Computed values

Calculations on As_i migration in wurtzite beryllium monoxide (path: the lowest for long-range travel, charge -1) with r2SCAN meta-GGA (remark: a rival form or path lies close; not checked against measurements) yield a migration barrier at a hydrostatic volumetric strain of -1.5% of 1.068 eV, a migration barrier at a hydrostatic volumetric strain of +1.5% of 1.023 eV, an Em at -2% biaxial (001) in-plane strain of 1.015 eV, an activation energy for migration in the most favorable orientation, uniaxially stressed along [100] to -1% strain of 1.071 eV and an activation energy for migration in the most favorable orientation, uniaxially stressed along [100] to +1% strain of 1.084 eV.
With dielectric-dependent range-separated hybrid r2SCAN, we obtain for free-standing single layer of 1T-HfS2 with one adsorbed titanium atom (remark: depends on the cell's size; such values missed their lab check) an E(0/−) - E_VBM of 2.51 eV, an E_CBM - E(0/−) of 0.55 eV and a defect level ε(0/-1) with respect to the vacuum level of -4.99 eV.
Calculations on the reaction Ta(N(CH3)2)2* → Ta(CH3NCH2)(N(CH3)2)* + H* on Al-terminated Al3Ta(110) with rev-vdW-DF2 (remark: this method missed its lab check; the barrier may be too low, as DFT didn't follow the whole path) yield a barrier height from the adsorbed reactant to the transition state of 0.28 eV.
With PBE0-D3(BJ) on r2SCAN+rVV10 geometries, we obtain for one Kr atom in amorphous SiO2 of ordinary density, built by bond switching (at one cell's lowest site, centred 3.25 Å from the nearest atom of the undisturbed glass, closest contact Kr to O 3.27 Å) (remark: not checked against measurements; the glass is a bond-switching model) a dissolution energy (referenced to the free gas, negative if favorable) of -0.32 eV.
With HSE06 ΔSCF on r2SCAN+rVV10 geometries, we obtain for a C atom (in C2H5S; bonded to 3 H and C) of reacted EtSH (split into C2H5S (on Al) and H (on N)) on clean AlN(10-10) surface (adsorbate coverage of 1.08 per nm²) (remark: its lab check passed, but had no case like this; other products may be lower) a C 1s core-level binding energy (CLBE, from the surface's pre-adsorption vacuum level, aligned to one measured peak) of 289.61 eV.
With PBEsol on r2SCAN geometries, we obtain for an Mg atom inserted into amorphous Ta50N32O18 (starting positions at the largest voids, after relaxation, mean over sites) (remark: not checked against measurements; a learned potential made the glass; the glass settled further at some sites) a solution energy relative to bulk Mg of -1.31 eV.
With rev-vdW-DF2, we obtain for the CHCHC(CHC)CHC + O → CCHC(CHC)CHC + OH reaction with all species adsorbed on Co(0001) (remark: not checked against measurements) an energy of reaction with all species adsorbed separately of 0.33 eV.
Calculations on the reaction Ru(Cp)* → Ru* + (Cp)* on Ru(0001) with r2SCAN+rVV10//rev-vdW-DF2 (remark: the same calculation in rev-vdW-DF2 missed its lab check; DFT didn't follow the whole path) yield a barrier height from the adsorbed reactant to the transition state of 0.92 eV.
With LAK + Boltzmann transport with a constant relaxation time, we obtain for HfOsSi [No. 189] (cell and coordinates from the r²SCAN meta-GGA) (remark: the same calculation in r2SCAN missed its lab check on Hall coefficients for a constant mean free path; a component's sign depends on the scattering that is assumed; so anisotropic that a polycrystal's value can lie far from the mean) an ordinary low-field Hall coefficient RH for B ∥ a at 295 K (negative for electrons) of 0.107 ×10⁻¹⁰ m³/C, an ordinary weak-field Hall coefficient at 295 K with the field along the c axis (negative for electron-like carriers) of -14.1 ×10⁻¹⁰ m³/C and an ordinary Hall coefficient R0 in the weak-field limit at 295 K, averaged over directions (negative for electron-like carriers) of -4.64 ×10⁻¹⁰ m³/C.
Calculations on (2,4-dimethylpentadienyl)(ethylcyclopentadienyl)ruthenium adsorbed on a full inhibitor layer of ethanol (bound by EtOH → C2H5O* + ½ H2; 6.7 per nm²) on clean TiN(100) surface (1.78 nm² slab cell, gas phase at 10 Pa) with transition-state theory on optB88-vdW//r2SCAN+rVV10 (remark: not checked against measurements; with estimated vibrations) yield a log10 of the equilibrium site occupancy (fraction of sites) by the intact molecule at 250 °C, neglecting reactions of -8.8.
Calculations on aniline adsorbed on β-Si3N4(0001) surface with OH and NH densities of 6.0 and 6.0 nm⁻², respectively (1.50 nm² slab cell, gas phase at 10 Pa) with transition-state theory on rev-vdW-DF2//r2SCAN+rVV10 (remark: not checked against measurements; the slab has a lower form) yield a log10 of the equilibrium site occupancy (fraction of sites) by the intact molecule at 250 °C, neglecting reactions of -7.1.
Calculations on 3-atom Pd cluster on clean W2N(001) in the tetragonal β-Mo2N structure type (putative global minimum, unreacted with the surface) with DFT (PBEsol) (remark: the same calculation in r2SCAN+rVV10 missed its lab check; rests on an intact structure that is metastable against reacting with the surface; the surface is metastable, as it has a lower form) yield a cluster binding energy per atom vs. separated adatoms on the surface (positive = bound) of -0.28 eV, an E_(N−1) + E1 − EN (adsorbed clusters and isolated adatom) of 0.53 eV, a formation energy per atom relative to the bulk metal of -0.12 eV and a cluster binding energy per atom with respect to atoms in vacuum (> 0 if bound) of 4.57 eV.
With scalar-relativistic Hartree-Fock, we obtain for the Cl–Sn pair (neutral atoms, isolated) (classical trajectories on the repulsive branch of the lowest potential curve found, at the stated c.m. energy) (remark: not checked against measurements) a transport cross section at 100 eV of 4.41 Å², a transport cross section at 300 eV of 2.59 Å², a transport cross section at 1000 eV of 1.35 Å² and a transport cross section at 3000 eV of 0.655 Å².
Calculations on the elementary step MoOI* → MoI* + O* on Si-terminated MoSi2(10-11) (hexagonal phase) with rev-vdW-DF2 (remark: this method puts whole depositions too far uphill) yield an energy of reaction with all species adsorbed separately of 0.12 eV.
With PBEsol on HSE06 geometries, we obtain for In on Hf's site in monoclinic HfO2 [P21/c] (charge +1, spin 1, about C1 symmetry) (remark: a lower, rearranged state exists) a spin population summed over all Hf atoms of -0.06 electrons, a spin population summed over all In atoms of 0.00 electrons and a spin population summed over all O atoms of 2.06 electrons.
With r2SCAN+rVV10, we obtain for a free-standing rock-salt (Fm-3m) GaN(110) slab with 16 cation layers (no adsorbates) (remark: not checked against measurements) an effective coordination number (ECoN) of cation layer 7, counted from the surface (average of the two surfaces) of 6.0 and an effective coordination number (ECoN) of cation layer 8, counted from the surface (average of the two surfaces) of 6.0.
With DFT-LDA, we obtain for Gd–Ti co-doped polar o-phase ZrO2 (Pca2_1) with Gd on 12.5% and Ti on 6.25% of cation sites, compensated by vacancies on 3.12% of O sites (zero stress, single Zr26Gd4Ti2O62 SQS, homogeneous polarization switching via Pbcm, O ions crossing the cation planes) (remark: the same calculation in r2SCAN+rVV10 missed its lab check; the polar phase is strongly distorted; real films switch at far lower fields) an Ec (intrinsic, max. path slope, forward) of 16.3 MV/cm and an intrinsic Ec from the steepest slope of the path (backward) of 22.9 MV/cm.
With r2SCAN+rVV10//rev-vdW-DF2, we obtain for SiH2 adsorbed on Si-terminated MnP-type RhSi(011) (axes b < a < c) (remark: the same calculation in rev-vdW-DF2 missed its lab check) a formation energy relative to SiH4(g) and H2(g) of -1.00 eV.
Calculations on the splitting of surface-bound SiClN(C(CH3)(NCH3))(CH3) into surface-bound SiN(C(CH3)(NCH3))(CH3) and one chlorine adatom on the NiSi(111) face terminated by both nickel and silicon with r2SCAN+rVV10//rev-vdW-DF2 (remark: not checked against measurements) yield an energy of reaction with all species adsorbed separately of -1.11 eV.
With r2SCAN ΔSCF on r2SCAN+rVV10 geometries, we obtain for a surface Al atom (bonded to 6 Ru and 3 Al, and to C and Co of the adsorbate; 0.1 Å below the adsorbate-free surface's top heavy atom) beside reacted Co(CO)3(NO) (split into C2CoNO3 (on Al and Ru) and CO (on Ru)) on bare RuAl(110) (coverage 1.00 per nm²) (remark: its lab check passed, but had no case like this; its calibration, in a metal, may not carry over; other products may be lower) an Al 2p3/2 binding energy (referenced to the Fermi level, calibrated to one measured line) of 72.02 eV.
Calculations on gaseous MoH2F3 (name: trifluorodihydridomolybdenum) with ωB97X-D3(BJ) yield a ZPE of 0.565 eV and a maximum harmonic vibrational wavenumber of 2128 cm^-1.
Calculations on an intermediate in the gas-phase ligand metathesis MoCl5 + BH3 → MoHCl4 + BH2Cl (doublet, with both the old and the new bonds) with PW6B95-D3(BJ)//ωB97X-D3(BJ) (remark: not checked against measurements) yield an enthalpy relative to the separated reactants at 298 K of -91.2 kJ/mol.
With a collision-limit estimate on ωB97M(2)//PBE0-D3(BJ), we obtain for the gas-phase reaction ZrCl2(NH2)2 → ZrCl2(NH2) + NH2 (remark: not checked against measurements) a maximum possible log10 k∞ at 200 °C, k∞ in s⁻¹ of -27.8, a maximum possible log10 k∞ at 300 °C, k∞ in s⁻¹ of -19.9 and a maximum possible log10 k∞ at 400 °C, k∞ in s⁻¹ of -14.4.
Calculations on H-doped InGaZnO4 (R3m, 6.25% of O sites substituted, 3.1×10²¹ cm⁻³) (crystal with Ga and Zn in separate layers, periodic array of neutral dopants, site beside 1 Ga and 3 Zn, at the undoped r2SCAN lattice, no spin-orbit coupling) with TASK on r2SCAN geometries (remark: the same calculation in HSE06 missed its lab check) yield a shift of the absorption onset to higher energy on filling the rigid bands of the undoped host with as many electrons of 1.906 eV, an optical mass for the same number of electrons added to the frozen bands of the undoped host of 0.655 m₀ and an unscreened plasma energy of the undoped host in the rigid-band approximation at the same electron concentration of 2.54 eV.